compound & system & functional & remark & result \\
\hline
hydroxylated α-cristobalite SiO2(101) (single silanols, 4.9 OH/nm²) & Si atom (in C3H9O4Si; bonded to 2 O and C, and to O of the surface) of the adsorbed product of the step O-SiHMe(OEt)* + O3 → O-SiMe(OEt)(OOOH)* (earlier: SiHMe(OEt)2 binds at O-H and loses OEt as EtOH), coverage 0.61 per nm² & HSE06 ΔSCF on r2SCAN+rVV10 geometries & its lab check passed, but had no case like this; the product may have lower forms & core-level Si 2p3/2 binding energy (from the vacuum level of the adsorbate-free surface, calibrated to one measured line) 108.22 eV; core-level Si 2p3/2 binding-energy shift (relative to the substrate's own line) -0.47 eV \\
clean p(2×2)-reconstructed Si0.5Ge0.5(100) surface with asymmetric dimers & surface Si atom (bonded to Si and 2 Ge, and to N of the adsorbate; 0.5 Å below the adsorbate-free surface's top heavy atom) beside intact adsorbed trisilylamine, coverage 0.82 per nm² & PBEsol ΔSCF on r2SCAN+rVV10 geometries & its lab check passed, but had no case like this; one random arrangement of the alloy; at best metastable, as a reacted form is lower & core-level Si 2p3/2 binding energy (from the vacuum level of the adsorbate-free surface, calibrated to one measured line) 104.99 eV; core-level Si 2p3/2 binding-energy shift (relative to the substrate's own line) 0.70 eV \\
pristine (0001) facet of β-phase Si3N4 & surface Si atom (bonded to 3 N, and to N of the adsorbate; 0.2 Å below the adsorbate-free surface's top heavy atom) beside reacted SiH2(NEt2)2 (split into C8H21N2Si (on N and Si) and H (on Si)), coverage 0.67 per nm² & HSE06 ΔSCF on r2SCAN+rVV10 geometries & its lab check passed, but had no case like this; the surface is metastable, as it has a lower form; other products may be lower & core-level Si 2p3/2 binding energy (from the vacuum level of the adsorbate-free surface, calibrated to one measured line) 107.14 eV; core-level Si 2p3/2 binding-energy shift (relative to the substrate's own line) 0.33 eV \\
fully H-covered Si(110) (one terminal H per top Si) & surface Si atom (bonded to 2 H and 2 Si; 0.2 Å above the adsorbate-free surface's top heavy atom) beside reacted ClF3 (split into Cl (on Si) and 3 × F (on Si)), coverage 0.80 per nm² & PBEsol ΔSCF on r2SCAN+rVV10 geometries & other products may be lower & core-level Si 2p3/2 binding energy (from the vacuum level of the adsorbate-free surface, calibrated to one measured line) 104.18 eV; core-level Si 2p3/2 binding-energy shift (relative to the substrate's own line) 0.16 eV \\
bare C54-TiSi2(001) & surface Si atom (bonded to 4 Ti and 2 Si, and to Sn of the adsorbate; level with the adsorbate-free surface's top heavy atom) beside intact adsorbed Sn(NMe2)4, coverage 0.64 per nm² & r2SCAN ΔSCF on r2SCAN+rVV10 geometries & its lab check passed, but had no case like this; the thin slab distorts; the surface is metastable, as it has a lower form; partly dissociated, with a bond stretched by over 18%; at best metastable, as a reacted form is lower & core-level Si 2p3/2 binding energy (from the Fermi level, calibrated to one measured line) 99.11 eV; core-level Si 2p3/2 binding-energy shift (relative to the substrate's own line) 0.14 eV; initial-state part of the Si 2p3/2 shift (relative to the substrate's own line) 0.33 eV; final-state (screening) part of the Si 2p3/2 shift (relative to the substrate's own line) -0.19 eV \\
clean MgO(100) slab & Si atom (bonded to 2 H and 2 I, and to O of the surface) of intact adsorbed SiH2I2, coverage 0.71 per nm² & r2SCAN ΔSCF on r2SCAN+rVV10 geometries & its lab check passed, but had no case like this & core-level Si 2p3/2 binding energy (from the vacuum level of the adsorbate-free surface, calibrated to one measured line) 106.05 eV \\
GaN(0001), with OH on three in four of the top Ga atoms and H2O on the rest & Si atom (in Cl5Si2; bonded to 2 Cl and Si, and to O of the surface) of the adsorbed product of the step O-H* + Si2Cl6 → O-Si(SiCl3)Cl2* + HCl (SiCl3 = trichlorosilyl), coverage 0.95 per nm² & r2SCAN ΔSCF on r2SCAN+rVV10 geometries & its lab check passed, but had no case like this; the slab has an unscreened polarization field; the surface is metastable, as it has a lower form; the slab's own field lowers the top's lines by roughly 0.2 eV against the substrate's; the product may have lower forms & core-level Si 2p3/2 binding energy (from the vacuum level of the adsorbate-free surface, calibrated to one measured line) 107.16 eV \\
bare InP(110) & Si atom (bonded to N and 3 C) of intact adsorbed SiMe3(NMe2), coverage 0.68 per nm² & PBEsol ΔSCF on r2SCAN+rVV10 geometries & its lab check passed, but had no case like this & core-level Si 2p3/2 binding energy (from the vacuum level of the adsorbate-free surface, calibrated to one measured line) 106.03 eV \\
clean Cu2O(111) slab & Si atom (in C3H9Si; bonded to 3 C, and to O of the surface) of reacted SiHMe3 (split into C3H9Si (on O) and OH (with O from the slab, with no bond to the surface)), coverage 0.81 per nm² & HSE06 ΔSCF on r2SCAN+rVV10 geometries & its lab check passed, but had no case like this; another termination may be more stable; the surface is metastable, as it has a lower form; includes a rearrangement of the slab; other products may be lower & core-level Si 2p3/2 binding energy (from the vacuum level of the adsorbate-free surface, calibrated to one measured line) 106.56 eV \\
clean monoclinic HfO2(001) slab & Si atom (in C3H9Si; bonded to 3 C, and to O of the surface) of reacted SiMe3(NHSiMe3) (split into C3H10NSi (on Hf) and C3H9Si (on O)), coverage 0.95 per nm² & r2SCAN ΔSCF on r2SCAN+rVV10 geometries & its lab check passed, but had no case like this; the surface is metastable, as it has a lower form; other products may be lower & core-level Si 2p3/2 binding energy (from the vacuum level of the adsorbate-free surface, calibrated to one measured line) 106.41 eV \\
clean (010) face of orthorhombic NiSi (Pnma, shortest axis b) & surface Si atom (bonded to 4 Ni, and to F of the adsorbate; 0.1 Å below the adsorbate-free surface's top heavy atom) beside intact adsorbed TaF5, coverage 0.89 per nm² & PBEsol ΔSCF on r2SCAN+rVV10 geometries & its lab check passed, but had no case like this; the thin slab distorts; the surface is metastable, as it has a lower form; partly dissociated, with a bond stretched by over 18%; at best metastable, as a reacted form is lower & core-level Si 2p3/2 binding energy (from the Fermi level, calibrated to one measured line) 100.68 eV; core-level Si 2p3/2 binding-energy shift (relative to the substrate's own line) 0.91 eV \\
clean Cu(110) & Si atom (in C3H9Si; bonded to 3 C, and to 2 Cu of the surface) of the adsorbed product of the step SiMe3(NMe2) → SiMe3* + NMe2*, coverage 0.93 per nm² & PBEsol ΔSCF on r2SCAN+rVV10 geometries & its lab check passed, but had no case like this; the product may have lower forms & core-level Si 2p3/2 binding energy (from the Fermi level, calibrated to one measured line) 99.46 eV \\